We ran HSE06 on CrAl3Ac4O12 (space group #229) and found that its calculated bandgap is 5.0 eV.
We ran HSE06 on SrBaO2 (space group #123) and found that its calculated bandgap is 3.6 eV.